Simulation summary

HISS+SOC gives Cu4TiTe4 [I-42m, tetragonal] a calculated smallest direct gap of 1.880 eV.

PBEsol predicts that MgRuPb2O6 [C2/m, monoclinic] (remark: without LO-TO splitting) has a top zone-centre optical mode of 696 cm^-1.

r2SCAN predicts that YHfRu2 [P4/mmm, tetragonal] has a cell volume per atom of 18.1 Å³ per atom.

r²SCAN+D3(BJ) predicts that KAl2BiO6 [R3, rhombohedral] (8 GPa) (remark: doubtful) has an average electronic part of the relative permittivity of 5.347 and a long-wavelength index of refraction (isotropic average) of 2.312.

HSE06 predicts that Hg2GeTe4 [I-4, tetragonal] (applied [001]–[100] shear of +2.25%) (remark: without LO-TO splitting) has a top zone-centre optical mode of 238 cm^-1.

PET-OMat-S (machine-learned potential) predicts that CaSrZnN2 [I4mm, tetragonal] has a ΔH_f of -0.66 eV/atom.

PET-OMAD-S (machine-learned potential) predicts that ScZr5 [P-62m, hexagonal] has a cell volume per atom of 22.5 Å³ per atom.

r2SCAN predicts that Na2PbHgCl6 [R3, rhombohedral] (+1.5% [1-100] uniaxial strain, lateral dimensions fixed) has a calculated smallest direct gap of 3.038 eV.

optB88-vdW gives Na3Ag2AuC6 [C2/m, monoclinic] a ΔH_f of 0.31 eV/atom.

PBEsol predicts that LuCd2 [P6/mmm, hexagonal] has a cell volume per atom of 22.3 Å³ per atom.

r²SCAN+SOC gives Rb2LiIrBr6 [P-3m1] (remark: doubtful) a hole conductivity effective mass (directional harmonic mean) of 7.803 m_e.

PBEsol gives CaZnAuAl [Cmc21] a lowest optical-branch frequency at the BZ center (negative for an imaginary mode) of 73.20 cm^-1, an e-ph coupling constant of 0.401 and a 300 K electron mean free path of 8.354 nm.

PBE0 gives InAl2AsSb2 [P3m1] a calculated band gap E_g of 1.04 eV.

LDA gives BaSrB2S5 [P1, triclinic] (remark: doubtful: it includes the strain energy of another functional's geometry) a formation energy referenced to the P1 phases of Sr2B2S5 and Ba2B2S5 of 16.34 meV atom⁻¹.

HSE06 predicts that Na4AuIBrCl [P2/m] (+0.8% uniaxial strain along [001]) has a calculated smallest direct gap of 2.862 eV.

LDA predicts that TiSiO4 (titanium orthosilicate) [Cmmm, orthorhombic] (remark: doubtful: it includes the strain energy of another functional's geometry) has a ΔH_f of -3.17 eV/atom.

TPSS gives Ti3Ta2NbMo3Al3 [Cmm2] (remark: doubtful: it includes the strain energy of another functional's geometry) a formation energy referenced to the P4mm phases of TiNbMoAl and TiTaMoAl of 0.260 meV atom⁻¹.

GFN1-xTB (tight binding) gives ZrMoSe4 [P-6m2, hexagonal] (remark: doubtful: it relaxed to a cell whose proportions differ from the given one's by over 8%; without LO-TO splitting) a top zone-centre optical mode of 265 cm^-1.

HSE06 gives Hg2Pd3 [C2/m, monoclinic] a ΔH_f of -0.32 eV/atom.

rVV10 predicts that Sn3Se4Te2 [P3m1, trigonal] (remark: without LO-TO splitting) has a top zone-centre optical mode of 208 cm^-1.

HLE17 predicts that ScNiAs [F-43m, cubic] has a hole conductivity effective mass (directional harmonic mean) of 0.273 m_e.

HSE06 gives AlGaPBi [Cc, monoclinic] a ΔH_f of -0.27 eV/atom.

MEAM (force field) predicts that L12 VPt3 (+2% [111] uniaxial strain, lateral dimensions fixed) has a lowest optical-branch frequency at the BZ center (negative for an imaginary mode) of 116.1 cm^-1.

r²SCAN+D4 gives MgCaO2 [R3m] (at 4 GPa) a cell volume per atom of 14.1 Å³ per atom.